[DFT (PBEsol)] tetragonal Bi₂CuLa (P4/nmm): formation energy = -0.58 eV/atom
[HSE06 hybrid DFT] hexagonal AuBaSn (P6̄m2): formation energy = -0.72 eV/atom
[PET-MAD-S 1.6 (machine-learned potential)] orthorhombic Ga₅Hf (Cmmm): formation energy = -0.18 eV/atom
[r2SCAN meta-GGA] monoclinic S₂SeSr₂ (C2/m): formation energy = -1.85 eV/atom
[r2SCAN meta-GGA] orthorhombic CN₂Nb₃W (Imm2): formation energy = -0.77 eV/atom
[SCAN+rVV10] tetragonal Cs₄Na₄Po₃Te (I4mm) (remark: doubtful: it includes the strain energy of another functional's geometry): formation energy = -1.03 eV/atom
[DFT (PBEsol)] Ga4Al3N5As2 (Cm): formation energy = -0.53 eV/atom
[r2SCAN meta-GGA] tetragonal C₃Ge₂ (I4̄m2): formation energy = 0.62 eV/atom
[SG4] tetragonal BaInPdZn₂ (I4mm): formation energy = -0.32 eV/atom
[rVV10] Zr2SSe2Te (P3m1): formation energy = -1.29 eV/atom
[HSE06 hybrid DFT] monoclinic BrClPb₃S₂ (Cm): formation energy = -0.81 eV/atom
[HSE06 hybrid DFT] orthorhombic AsCdGeP (I2₁2₁2₁): formation energy = -0.16 eV/atom